formula	symmetry	case	theory	remark	CBM effective mass [mₑ]
GeSi	R3m, no. 160	-	optB88-vdW	-	0.26
Al6AsSb5	Pm, no. 6	-	DFT (LDA)	-	0.13
CdCl6Ge2	P-3m1, no. 164	-	DFT (LDA)	-	0.46
CdMnSe2	Cm, no. 8	+1.5% strain applied along the [001] axis	DFT (LDA)	-	0.13
scandium tantalate	Cmmm, no. 65	-	DFT-r2SCAN	doubtful	0.86
Li2Sr2CTe	Pmn21	+1.6% uniaxial strain along [100], other dimensions held	DFT-PBEsol	-	0.19
NOTa	C2/m, no. 12	-0.5% strain applied along the [010] axis	rev-vdW-DF2	-	1.09
As4S3Te3	R3m, no. 160	-	r²SCAN+rVV10	-	0.22